{"formula": "PtIn6Ge2O9", "sg": "#225", "case": "donors: 10, acceptors: 10, bias: 0.3, permittivity: 8.38", "xc": "Kwant, on bands from HSE06 with spin-orbit coupling", "remark": "with a chosen permittivity of 8.38", "tunneling current density at 0.3 V reverse bias [log₁₀ of A/cm²]": -0.3}